vdW-DF3-opt2 gives rock-salt InP [Fm-3m] (at 1 GPa) a density of electronic states g(E) within roughly 0.2 eV on either side of the Fermi level of 0.555 states/eV per atom, a mean magnitude of the group velocity on the Fermi surface of 7.395 10⁵ m/s, a VRH shear modulus G of 37.97 GPa, a VRH Young's modulus of 98.50 GPa, a C11 of 167.5 GPa and a C12 of 37.67 GPa. Experimentally, InP (F-43m) at ambient pressure has a shear modulus of 33 GPa and a Young's modulus of 89 GPa.

r2SCAN meta-GGA predicts that AgNi6Rh [P4/mmm, No. 123] (on the lattice of RhNi6Cu) has a density of electronic states g(E) within roughly 0.2 eV on either side of the Fermi level of 0.944 states/eV per atom, an electron spin polarization in an energy window around EF of -68.34 % and a maximum local spin moment of 0.896 μB.